DFT results

Q: What does DFT-r2SCAN give for the point defect V_In^{0} (site 6 of 6) in trigonal In3PAs2 (P3m1) (48-site supercell, all Δμ = 0 relative to the elemental phases) (remark: doubtful)?
A: The formation energy is 3.68 eV.

Q: What does DFT-r2SCAN give for the point defect V_Se^{0} in tetragonal Sc2AsSe (P4/mmm) (32-site supercell, all Δμ = 0 relative to the elemental phases)?
A: The formation energy is 4.30 eV.

Task: estimate the DFT-r2SCAN result for the point defect V_Fe^{0} in tetragonal FeCo2 (P4/mmm) (24-site supercell, μ_Co at the Co-rich limit).
Answer: formation energy 1.95 eV

Task: estimate the DFT (LDA) result for the point defect V_Si^{0} (site 1 of 4) in trigonal SiSn (P3m1) (32-site supercell, μ_Sn at the Sn-rich limit).
Answer: formation energy 1.80 eV

Task: estimate the DFT-r2SCAN result for the point defect V_Al^{0} (10-fold site) in rhombohedral Ir2CuAl4 (R-3m) (49-site supercell, all Δμ = 0 relative to the elemental phases).
Answer: formation energy 2.03 eV

Task: estimate the DFT-r2SCAN result for the point defect V_S^{0} (site 2 of 5) in a sheet of WMo2S5Te (27-site supercell, all Δμ = 0 relative to the elemental phases).
Answer: formation energy 3.23 eV

Q: What does DFT-PBEsol give for the point defect V_C^{0} in trigonal Nb2MoCN2 (P3m1) (24-site supercell, all Δμ = 0 relative to the elemental phases)?
A: The formation energy is 2.84 eV.

Q: What does rev-vdW-DF2 give for a neutral Ni-on-Si antisite (next to 3 Si and 4 Ti) in TiNiSi4 (C2/m) (36-atom cell, from the pure elements) (remark: doubtful: it includes the strain energy of another functional's geometry)?
A: The formation energy is 0.50 eV.

Q: What does DFT-HSE06 give for the point defect Mo_i^{0} in Mo6SnSe8 Chevrel phase (30-site supercell, all Δμ = 0 relative to the elemental phases) (remark: doubtful: it includes the strain energy of another functional's geometry)?
A: The formation energy is 0.72 eV.

Task: estimate the DFT-PBEsol result for the point defect V_O^{0} in trigonal PbPoMnO6 (P312) (27-site supercell, all Δμ = 0 relative to the elemental phases).
Answer: formation energy 0.62 eV

Task: estimate the DFT-HSE06 result for a neutral Ti-on-Zr antisite in ZrTiPd2Cu2Al2 (P-4m2) (32-atom cell, from the pure elements) (remark: doubtful: it includes the strain energy of another functional's geometry).
Answer: formation energy 0.36 eV

Task: estimate the DFT-HSE06 result for the point defect V_O^{0} (site 1 of 3) in monoclinic KCrC4H4O10 (C2/m) (40-site supercell, all Δμ = 0 relative to the elemental phases).
Answer: formation energy 4.05 eV